Calculated properties

β-Ga2O3 (C2/m), interstitial Ni, charge +2, 2 unpaired electrons, no free-carrier scattering, 1e20 defects/cm³ by PBEsol (partly with r2SCAN force constants) + T-matrix and Boltzmann transport (remark: the same calculation in r2SCAN missed its lab check on dopants that give free carriers; the defect's scattering is probably a little low; leaves out scattering by the defect's spin or reorientation) => average phonon-defect scattering rate at 1.5 THz due to force-constant changes only 5.1 ns⁻¹, average phonon-defect scattering rate at 2 THz due to force-constant changes only 26 ns⁻¹, average phonon-defect scattering rate at 3 THz due to force-constant changes only 110 ns⁻¹, average phonon-defect scattering rate at 4 THz due to force-constant changes only 130 ns⁻¹, average phonon-defect scattering rate at 6 THz due to force-constant changes only 170 ns⁻¹
indium phosphide (InP), C_i, charge +2, no free-carrier scattering, 1e20 defects/cm³ by HSE06 (partly with r2SCAN force constants) + T-matrix and Boltzmann transport (remark: the same calculation in r2SCAN missed its lab check on dopants that give free carriers; the defect's scattering is probably a little low; from a small supercell, whose images affect the defect strongly) => average phonon-defect scattering rate at 0.5 THz due to force-constant changes only 0.29 ns⁻¹, average phonon-defect scattering rate at 1 THz due to force-constant changes only 20 ns⁻¹, average phonon-defect scattering rate at 1.5 THz due to force-constant changes only 100 ns⁻¹, average phonon-defect scattering rate at 2 THz due to force-constant changes only 65 ns⁻¹, average phonon-defect scattering rate at 3 THz due to force-constant changes only 70 ns⁻¹
ZnInGaO4 (R3m), Li on Ga's site, ordered model, charge -2, no free-carrier scattering, 1e20 defects/cm³ by r2SCAN + T-matrix and Boltzmann transport (remark: this method missed its lab check on dopants that give free carriers; the defect's scattering is probably a little low; the real, disordered material conducts heat much less well) => average phonon-defect scattering rate at 0.5 THz due to force-constant changes only 0.037 ns⁻¹
cubic diamond (C), Er at a substitutional site, 1×10²⁰ cm⁻³ of defects in the +1 charge state, neglecting phonon-carrier scattering by r2SCAN + T-matrix and Boltzmann transport (remark: this method missed its lab check on dopants that give free carriers; rough, as its electronic state depends on the k-points; its structure depends on the supercell's size) => average phonon-defect scattering rate at 4 THz due to force-constant changes only 9.0 ns⁻¹, average phonon-defect scattering rate at 6 THz due to force-constant changes only 130 ns⁻¹, average phonon-defect scattering rate at 8 THz due to force-constant changes only 500 ns⁻¹, average phonon-defect scattering rate at 12 THz due to force-constant changes only 180 ns⁻¹, average phonon-defect scattering rate at 16 THz due to force-constant changes only 220 ns⁻¹, average phonon-defect scattering rate at 24 THz due to force-constant changes only 160 ns⁻¹
indium nitride (InN), Hf_In, charge +1, no free-carrier scattering, 1e20 defects/cm³ by r2SCAN + T-matrix and Boltzmann transport (remark: this method missed its lab check on dopants that give free carriers; the defect's scattering is probably a little low) => average phonon-defect scattering rate at 0.5 THz due to force-constant changes only 0.0034 ns⁻¹, average phonon-defect scattering rate at 1 THz due to force-constant changes only 0.057 ns⁻¹, average phonon-defect scattering rate at 1.5 THz due to force-constant changes only 0.32 ns⁻¹, average phonon-defect scattering rate at 2 THz due to force-constant changes only 1.1 ns⁻¹, average phonon-defect scattering rate at 3 THz due to force-constant changes only 9.9 ns⁻¹, average phonon-defect scattering rate at 4 THz due to force-constant changes only 27 ns⁻¹
AlSb (F-43m), Zr on Al's site, charge +1, no free-carrier scattering, 1e20 defects/cm³ by r2SCAN + T-matrix and Boltzmann transport (remark: this method missed its lab check on dopants that give free carriers; the defect's scattering is probably a little low) => average phonon-defect scattering rate at 0.5 THz due to force-constant changes only 0.18 ns⁻¹, average phonon-defect scattering rate at 1 THz due to force-constant changes only 4.2 ns⁻¹, average phonon-defect scattering rate at 1.5 THz due to force-constant changes only 63 ns⁻¹, average phonon-defect scattering rate at 2 THz due to force-constant changes only 81 ns⁻¹, average phonon-defect scattering rate at 3 THz due to force-constant changes only 47 ns⁻¹
zinc-blende GaP (F-43m), interstitial C, charge +1, 1 unpaired electron, no free-carrier scattering, 1e20 defects/cm³ by r2SCAN + T-matrix and Boltzmann transport (remark: this method missed its lab check on dopants that give free carriers; the defect's scattering is probably a little low; leaves out scattering by the defect's spin or reorientation) => average phonon-defect scattering rate at 0.5 THz due to force-constant changes only 0.042 ns⁻¹, average phonon-defect scattering rate at 1 THz due to force-constant changes only 0.82 ns⁻¹, average phonon-defect scattering rate at 1.5 THz due to force-constant changes only 6.4 ns⁻¹, average phonon-defect scattering rate at 2 THz due to force-constant changes only 46 ns⁻¹, average phonon-defect scattering rate at 3 THz due to force-constant changes only 62 ns⁻¹
zinc oxide (ZnO), Cr_Zn, charge +1, 3 unpaired electrons, no free-carrier scattering, 1e20 defects/cm³ by PBEsol (partly with r2SCAN force constants) + T-matrix and Boltzmann transport (remark: the same calculation in r2SCAN missed its lab check on dopants that give free carriers; the defect's scattering is probably a little low; leaves out scattering by the defect's spin or reorientation; the force constants are rough; sensitive to a small gap between the defect's levels) => average phonon-defect scattering rate at 1.5 THz due to force-constant changes only 19 ns⁻¹, average phonon-defect scattering rate at 2 THz due to force-constant changes only 57 ns⁻¹, average phonon-defect scattering rate at 3 THz due to force-constant changes only 57 ns⁻¹, average phonon-defect scattering rate at 4 THz due to force-constant changes only 43 ns⁻¹